Within PET-MAD-S 1.6 (machine-learned potential), RbYSTe in R3m (on the lattice of CsYSTe) (remark: without LO-TO splitting) is found to have a top optical phonon of 234 cm-1.
Within MEAM (force field), orthorhombic TiNi2 in Cmcm (-1% [010] uniaxial strain) (remark: doubtful: it relaxed to a cell whose proportions differ from the given one's by over 8%; without LO-TO splitting) is found to have a top optical phonon of 301 cm-1.
orthorhombic AgPtCuAl in Pmmm was studied in DFT-PBEsol (remark: without LO-TO splitting), where its top optical phonon equals 255 cm-1.
Within GFN1-xTB (tight binding), hexagonal Ti3N in P6322 (remark: without LO-TO splitting) is found to have a top optical phonon of 348 cm-1.
Ba3SrNb2O9 in P-3m1 (+1% uniaxial strain along [11-20]) was studied in DFT-r2SCAN (remark: without LO-TO splitting), where its top optical phonon equals 828 cm-1.
Within DFT-PBEsol, tetragonal La3YSc4Sb4 in I4mm (remark: without LO-TO splitting) is found to have a top optical phonon of 239 cm-1.
cubic PtAlPb in F-43m was studied in DFT-r2SCAN (remark: without LO-TO splitting), where its top optical phonon equals 188 cm-1.
cubic calcium fluorosilicate in Fm-3m was studied in DFT (LDA) (remark: without LO-TO splitting), where its top optical phonon equals 739 cm-1.